Computed values

Compound; Space group; Theory; Remark; Result
monoclinic Ga2 Se5; #9; HSE; -; "computed least direct gap 2.28 eV; computed band gap with spin-orbit coupling 2.10 eV"
afwillite (Ca3Si2O6(OH)2·2H2O); -; HSE; -; computed least direct gap 6.70 eV
tetragonal Be1 Te2 Zn1; #115; HSE; -; computed least direct gap 2.82 eV
trigonal thallium hexafluorogermanate; #164; HSE; -; "computed least direct gap 6.05 eV; computed band gap with spin-orbit coupling 5.80 eV"
tetragonal ordered InAs0.5P0.5; #115; HSE; -; "computed least direct gap 0.83 eV; computed band gap with spin-orbit coupling 0.74 eV; density 5.15 g/cm³; energy above competing phases 7 meV/atom"
tetragonal Na1 O2 Tb1; #141; HSE; 4f levels left out; computed least direct gap 5.68 eV
tetragonal ordered ZnSn0.5Ge0.5P2; #82; HSE; -; computed least direct gap 2.06 eV
orthorhombic Ba1 Cu2 Te2; #62; HSEsol; -; "computed least direct gap 1.17 eV; computed band gap with spin-orbit coupling 0.99 eV; density 6.87 g/cm³; energy above competing phases -23 meV/atom"